Simulation summary

the gas-phase reaction BMe2(tBu) → BMe2 + tBu by a collision-limit estimate on CCSD(T)//PBE0-D3(BJ) (remark: not checked against measurements) => log10 of an upper bound on the high-pressure rate constant in s⁻¹ (200 °C) -23.2, log10 of an upper bound on the high-pressure rate constant in s⁻¹ (300 °C) -15.6, log10 of an upper bound on the high-pressure rate constant in s⁻¹ (400 °C) -10.3
gas-phase dissociative electron attachment e⁻ + 1-C4H8 → C2H5⁻ + C2H3, parent molecule: 1-butene by B2GP-PLYP-D3(BJ)//ωB97X-D3(BJ) (remark: not checked against measurements) => thermochemical threshold energy at 0 K 4.51 eV
amorphous organosilicate dielectric (SiCOH) with a CH$_2$ bridge fraction of 0.25 (model composition Si$_{32}$C$_{16}$O$_{48}$H$_{32}$), one NH3 molecule, at one cell's lowest site, centred 2.22 Å from the nearest atom of the undisturbed glass, closest contact H to H 2.28 Å, at rest by r2SCAN+rVV10 (remark: the glass is a bond-switching model) => harmonic wavenumber of the guest with the glass held still (highest mode) 3550 cm-1, harmonic wavenumber of the guest with the glass held still (2nd highest mode) 3530 cm-1, harmonic wavenumber of the guest with the glass held still (3rd highest mode) 3420 cm-1, harmonic wavenumber of the guest with the glass held still (4th highest mode) 1650 cm-1, harmonic wavenumber of the guest with the glass held still (5th highest mode) 1640 cm-1, harmonic wavenumber of the guest with the glass held still (6th highest mode) 1120 cm-1
polar orthorhombic (Pca21) ZrO$_2$ with Ti on 6.25% of the cation sites, (001) film at +2% biaxial strain, one quasi-random Zr30Ti2O64 cell, uniform polarization reversal with the polar and spacer layers swapping roles by r2SCAN+rVV10 (remark: this method missed its lab check; the path passes a structure below both polar states; probably an upper bound; real films switch at far lower fields) => intrinsic coercive field from the path's steepest slope (forward) 29.6 MV/cm, intrinsic coercive field from the path's steepest slope (backward) 22.4 MV/cm
cleavage of oxygen from surface-bound CH$_3$O, with CH$_3$ and O both staying adsorbed, on C54-TiSi$_2$(111) terminated by silicon by harmonic transition-state theory on optB88-vdW//rev-vdW-DF2 (remark: the same calculation in rev-vdW-DF2 missed its lab check on barriers) => log10 of the forward rate constant in s⁻¹ (200 °C) 0.0, log10 of the forward rate constant in s⁻¹ (300 °C) 2.4, log10 of the forward rate constant in s⁻¹ (400 °C) 4.1
vacuum-separated Hf$_{0.5}$Zr$_{0.5}$O$_2$ (111) slab containing 2 cation layers and constructed from the monoclinic structure (space group P21/c), Hf and Zr in alternate planes, in-plane lattice relaxed, with areas as cut, bare by r2SCAN+rVV10 (remark: not checked against measurements; the film left that phase as it relaxed, and what it became depends on the search) => mean cation Bader charge in cation layer 1 (counted from the surface, mean of both faces) 2.67 e
intermediate in the aqueous cleavage of the Si-H bond of Si(GeH3)(SiH3)2-H (a cluster model of SiGe) by F⁻, 3 further explicit waters, etchant at 1 mol/L, associative path; at this point: adduct by ωB97M-V/SMD//B3LYP-D4 => Si-H Wiberg bond order (bond to the leaving group) 0.91, intrinsic atomic orbital charge on the central Si 0.38 e, intrinsic atomic orbital charge on the leaving H -0.14 e, Si-F Wiberg bond order (new bond) 0.27
clean TiN(100), tetrakis(dimethylamido)molybdenum adsorbed on a full inhibitor layer of acetic acid (bound by AcOH → C2H3O2* + ½ H2; 5.6 per nm²), 1.78 nm² cell, gas at 10 Pa by transition-state theory on rev-vdW-DF2//r2SCAN+rVV10 (remark: not checked against measurements; its electronic state is in doubt; with estimated vibrations) => log10 of the equilibrium fractional coverage by the intact molecule, ignoring reactions (250 °C) -11.4
Al(CH3CH(CH2)CH3)2Cp adsorbed on Al/Ni-terminated NiAl(110) by detailed balance with unit sticking on r2SCAN+rVV10//rev-vdW-DF2 (remark: the same calculation in rev-vdW-DF2 missed its lab check on binding energies; some starts fell apart, so it may be short-lived) => log10 of the desorption rate constant in s⁻¹ (200 °C) 5.4, log10 of the desorption rate constant in s⁻¹ (300 °C) 7.7, log10 of the desorption rate constant in s⁻¹ (400 °C) 9.4
adsorbed SiCl$_2$N(CH$_3$)$_2$ on Ni/Si-terminated NiSi(111) by optB88-vdW//rev-vdW-DF2 (remark: the same calculation in rev-vdW-DF2 missed its lab check) => formation energy (against CH4(g), NH3(g), SiH4(g), HCl(g) and H2(g)) -2.12 eV
pristine Mo(110), tricarbonyl(cycloheptatriene)molybdenum adsorbed, 1.12 nm² cell by transition-state theory on rev-vdW-DF2//r2SCAN+rVV10 (remark: this method missed its lab check on desorption; the adsorbed molecule has a nearly broken bond) => Arrhenius activation energy of molecular desorption (250 °C) 5.48 eV, log10 of the rate constant of molecular desorption in s⁻¹ (150 °C) -44.7, log10 of the rate constant of molecular desorption in s⁻¹ (250 °C) -32.1, log10 of the rate constant of molecular desorption in s⁻¹ (350 °C) -23.7, log10 of the rate constant of molecular desorption in s⁻¹ (450 °C) -17.6
bare Ru(0001), surface Ru atom (bonded to 9 Ru, and to 2 C of the adsorbate; 0.1 Å above the adsorbate-free surface's top heavy atom) beside intact adsorbed C2H4, coverage 0.99 per nm² by r2SCAN on r2SCAN+rVV10 geometries => Bader charge of Ru (ground state) 0.11 e, Bader charge of Ru (with the core hole, counting its charge) -0.18 e
HNMe2 adsorbed on bare α-Al2O3(0001), coverage 0.73 per nm², intact by r2SCAN+rVV10 => deformation energy of the surface 0.31 eV, deformation energy of the adsorbate 0.05 eV, interaction energy of the deformed adsorbate and surface -2.56 eV, nonlocal dispersion term of the adsorption energy -0.26 eV
amorphous Ga-Zn-O with Ga:Zn = 1:5, O atom (neighbours Ga at 1.90 Å (which has 4 O), Zn at 1.96 Å (4 O), Zn at 2.04 Å (4 O), Zn at 2.05 Å (4 O); 2.46 Å from the defect) at interstitial H (charge -1; as H on metal; nearest metals Ga at 1.6 Å, Zn at 2.0 Å, Zn at 2.8 Å, Zn at 2.9 Å and Zn at 3.1 Å) by r²SCAN (remark: such values missed their lab check; a learned potential made the glass; usually not the lowest form at this charge; includes a lasting rearrangement of the glass; the sign means little, as η is near 1) => quadrupole coupling C_Q of ¹⁷O 2.04 MHz, field-gradient asymmetry η 0.86
rhombohedral yttrium oxyfluoride, yttrium-site indium by r²SCAN (remark: this charge state isn't settled) => Bader charge of the In atom (defect charge +3) 2.10 e, Bader charge of the In atom (defect charge +2) 2.10 e
amorphous In-Ga-Zn oxide (In:Ga:Zn = 1:3:2), Ga atom (with a share of the trapped electrons; neighbours O at 1.83, 1.88 and 1.89 Å; nearest metal In at 2.57 Å; 2.67 Å from the defect) at an O vacancy holding one H (charge -1; as H on metal; the missing O was bonded to 2 Ga and 1 Zn; nearest metals Zn at 1.9 Å, Ga at 2.0 Å, Ga at 2.7 Å, Ga at 3.2 Å and In at 3.4 Å) by r2SCAN ΔSCF (remark: not checked against measurements; a learned potential made the glass; metals trap two of the electrons, and in HSE06 such forms are almost never as stable as charge +1; without the cell's charged background, about 0.2 eV higher per unit of positive charge) => core-level Ga 2p binding-energy shift (relative to its element's mean in the defect-free film) -0.73 eV
3C-silicon carbide, silicon-site aluminum, in its lowest form at each charge by DD-r2SCAN (remark: not checked against measurements) => relaxation volume (charge 0) 3.7 Å³, slope of the formation energy with tensile biaxial strain in the (001) plane (charge 0) -73 meV/%, slope of the formation energy with tensile strain under uniaxial stress along [110] (charge 0, minimum over orientations) -61 meV/%, slope of the formation energy with tensile strain under uniaxial stress along [110] (charge 0, maximum over orientations) -17 meV/%
freestanding (110)-oriented HfO$_2$ thin film 8 cation layers thick, cut from the ferroelectric orthorhombic Pca2_1 phase, polar axis c, with 1 HF taken up on each face per 36 Å² cell by one-shot HSE06 on r2SCAN+rVV10 orbitals and geometries (remark: not checked against measurements; sensitive to the arrangement of H; the k-mesh can miss a band edge) => electron affinity (from the bulk band edge, mean of both faces) 2.13 eV
intermediate in the aqueous cleavage of the Si-O bond of Si(OSiH3)2(CH3)-OSiH3 (a cluster model of a low-k organosilicate) by H3PO4, 3 further explicit waters, etchant at 1 mol/L, associative path; at this point: adduct by ωB97M-V/SMD//B3LYP-D4 => Si-O Wiberg bond order (bond to the leaving group) 0.64, intrinsic atomic orbital charge on the central Si 1.76 e, intrinsic atomic orbital charge on the leaving O -0.97 e
TiCl$_4$ adsorbed on AlN(0001) with NH$_2$ on 3/4 of the top Al atoms and NH$_3$ on the remaining 1/4, coverage 1.00 per nm², intact by RPBE-D3//r2SCAN+rVV10 (remark: not checked against measurements; the slab has an unscreened polarization field) => adsorption energy (negative if bound) -0.47 eV
YTe2 (space group P4/nmm), r2SCAN structure by r2SCAN+SOC (remark: without dispersion, so weakly bound layers or chains may lie too far apart) => ballistic conductance per area (across the (001) plane) 0.0102 ×10¹⁵ S/m², ballistic conductance per area (across the (100) plane) 0.358 ×10¹⁵ S/m², ballistic conductance per area (across the (110) plane) 0.296 ×10¹⁵ S/m², ballistic conductance per area (across the (101) plane) 0.320 ×10¹⁵ S/m², ballistic conductance per area (across the (111) plane) 0.279 ×10¹⁵ S/m²
pristine W(110), reaction [C4H10O3P]H* + Hf(NMe2)4 → [C4H10O3P]Hf(NMe2)3* + HNMe2 (Hf(NMe2)4 = tetrakis(dimethylamido)hafnium) at a full inhibitor layer of butylphosphonic acid (bound by BuPO3H2 → PC4H10O3* + ½ H2; 5.4 per nm²), less one molecule per cell,, 1.48 nm² cell by optB88-vdW//r2SCAN+rVV10 (remark: not checked against measurements; a chelated product may be lower; a product has no bond to the surface, and might desorb; the reference layer relaxed to a lower form) => reaction energy (from the separated reactants to the adsorbed products) 0.30 eV
w-ZnO with 2.08% S on the anion sublattice, stress-free, Zn48O47S cell, single domain by r2SCAN+rVV10 (remark: this method missed its lab check) => piezoelectric constant d33 12.4 pm/V, piezoelectric constant d31 -6.2 pm/V, piezoelectric constant d15 -14.3 pm/V, piezoelectric constant d33,f of a clamped film (along c) 5.91 pm/V
the gas-phase insertion Si2H6 + SiH2 → Si3H8 by ωB97M-V on a saddle from the learned potential OrbMol-v2 (remark: not checked against measurements; DFT didn't confirm this saddle) => transition-state electronic energy relative to the separated reactants (singlet path) -59.2 kJ/mol